crystal  space group  method  mean energy for a set of vacant lattice sites [eV]
Ba4CuZn3Si19  R3c, rhombohedral  DFT (r2SCAN)  1.89
CaGa  Pnma, orthorhombic  DFT (r2SCAN)  1.46
V4Mn2CoSi  R-3m, rhombohedral  DFT (r2SCAN)  1.90
Y3PuGe3  R3c, rhombohedral  DFT (r2SCAN)  2.39
ordered ZrGe0.125Si0.875  Cm, monoclinic  DFT (r2SCAN)  2.31
TiTaNbMo2Tc2  Cmmm, orthorhombic  DFT (r2SCAN)  3.53
LaNiSi  P213  DFT (r2SCAN)  1.63
Zr3Ni2Si3  Cmcm, orthorhombic  DFT (r2SCAN)  2.35